Ga15AlMo8O48 in Fmm2 by r2SCANh => calculated band gap 1.86 eV
SnGe<sub>3</sub>O<sub>8</sub> in No. 71, Sb substitutional on Sn (Sb<sub>Sn</sub>) by the study of a defect (r2SCAN, against HSE06's band edges) => defect's formation energy in mid-gap, under the growth that favours it -1.26 eV